[DFT-PBEsol] Si2PN in P2/m, monoclinic: mixing energy relative to SiN and SiP in the Pnnm structure = 232.3 meV atom⁻¹
[HSE12] YScGe2 (yttrium scandium germanide) in Pmc21, orthorhombic, (010) face, 16.7 Å thick: vacuum work function = 3.56 eV